Calculated properties

[r2SCAN+rVV10] plutonium(IV) bromide (PuBr4) in C2/c: Js = 0.27 T
[DFT-r2SCAN] Mg4Ta3NbN8 in R-3m: average volume per atom = 10.4 A^3/atom
[DFT-r2SCAN] Mn2FeCo2IrAl2 in P-4m2: relative change in magnetic moment per unit volumetric strain, (dM/M)/(dV/V) = 1.21, bulk modulus −V(∂P/∂V) = 162 GPa
[r2SCAN+U] BaCo3O6 in C2/m: spacing between the uppermost valence band and the next one of like spin = 0.05 eV
[DFT-r2SCAN] Y2CrZnAs2O2 in P-4m2: volume-normalized absorption cross section of a small nanosphere in water (400–700 nm) = 3.5 μm²/μm³, volume-normalized absorption cross section of a small nanosphere in water (700–1350 nm) = 5.7 μm²/μm³
[r2SCAN+rVV10] Sr6Sb2N in P21/c: mean atoms-in-molecules (AIM) basin volume for Sr = 23.1 Å3, mean atoms-in-molecules (AIM) basin volume for Sb = 60.0 Å3, mean atoms-in-molecules (AIM) basin volume for N = 20.1 Å3
[DFT-r2SCAN] Ni9Pt2Ge in P4/mmm: Js = 0.51 T, spin polarization P at the Fermi energy = -64 %
[r2SCAN shifted to the HSE06 gap] LiTlBi2O6 in R3: static index of refraction (electronic only) = 2.53, electronic dielectric constant = 6.39, n at 589 nm = 3.37, birefringence in the long-wavelength limit = 0.046, double refraction for 589 nm light = 0.010, direct absorption onset at α = 1 μm⁻¹ = 1.96 eV